Computed values

Compound	Symmetry	Case	Theory	Remark	Result
NbHf2Al4C6	R-3m, #166	-	DFT-r2SCAN	-	cell length a 3.289 Å; c-axis length 48.58 Å
(100)-oriented Co2RhIr surface	I-4m2, #119	7.2 Å thick film	MGGAC	-	calculated band gap 0.00 eV
Co2Ir	P-3m1, #164	Ni_Co (site 4 of 4), Ni doping level: 12.5%	DFT (LDA)	not the ground state	density of states within about 0.4 eV of the Fermi energy 1.270 states/eV per atom; spin polarization P close to the Fermi level -18.15 %; cell spin magnetic moment 12.26 μ_B; max. atomic spin moment m_s 1.658 μ_B
Ba2Ta15O32	R-3	-	DFT (LDA)	doubtful: it includes the strain energy of another functional's geometry	ΔE_f -3.14 eV per atom